r2SCAN+rVV10 gives the etch step (*Si)3SiCl + H(g) → Si-H-Si, with the radical bridging the two atoms whose bond has parted (H• breaking the Si-Si back bond) on Si(111) covered by 1 ML Cl (one per top Si atom) (1.15 nm² cell) (remark: its electronic state is in doubt) a bond distance of the new Si–H bond in the final state of 1.60 angstrom.

r2SCAN+rVV10 gives the etch step (*Ge)(*GeH)(*Si)SiH + H(g) → (*Ge)(*Si)SiH2 + *GeH• (H• breaking the Si-Ge dimer bond, from the Si side) on H-terminated Si0.5Ge0.5(100)-(2×1) surface with one H per dimer atom (at a site where one Si atom starts bonded to H at 1.49, Si at 2.36, Ge at 2.40, Ge at 2.45 Å, 1.22 nm² cell) (remark: one random arrangement of the alloy) a bond distance of the new Si–H bond in the final state of 1.49 angstrom.